Calculated properties

r2SCAN+rVV10 run on Na2SnSb2 (I-42d) finished: formation energy = -0.3 eV per atom
r²SCAN run on hexagonal CaAgPb (P6̄m2, #187) finished: formation energy = -0.5 eV per atom
LDA run on orthorhombic Na₃TlGeO₄ (P2₁2₁2₁, #19) finished: formation energy = -1.7 eV per atom
r²SCAN run on Li4Ni3Zn3 (P4/mmm) finished: formation energy = -0.1 eV per atom
r2SCAN+rVV10 run on K2NbOBr5 (P2), no spin finished: formation energy = -1.7 eV per atom
r²SCAN run on cubic PdZnAs (F4̄3m, #216) finished: formation energy = -0.3 eV per atom
r2SCAN+rVV10 run on tetragonal MgPt₂ZnSn₂ (P4̄m2, #115) finished: formation energy = -0.6 eV per atom
r2SCAN+rVV10 run on tetragonal K₂InGaTe₄ (I4̄2m, #121) finished: formation energy = -0.9 eV per atom
HSE06+D3 run on rhombohedral CdGeTe₂ (R3̄m, #166) finished: formation energy = -0.2 eV per atom
r²SCAN run on K2NbO3(OH) (Fdd2) finished: formation energy = -2.3 eV per atom
r2SCAN+D4 run on L-SbOF (Pnma) finished: formation energy = -1.9 eV per atom
r2SCAN+rVV10 run on orthorhombic RbZnScTe₃ (Cmcm, #63) finished: formation energy = -1.2 eV per atom
r2SCAN+rVV10 run on orthorhombic Cs₂AuBi (Cmcm, #63) finished: formation energy = -0.5 eV per atom
HSE run on cubic Li₄Zn₃BeN₄ (P4̄3m, #215) finished: formation energy = -0.4 eV per atom
HSE06+D3 run on orthorhombic LuTeCl (Cmcm, #63) finished: formation energy = -1.9 eV per atom
r²SCAN run on monoclinic Al₆B₁₉O₃₀N₅ (Cm, #8) finished: formation energy = -2.5 eV per atom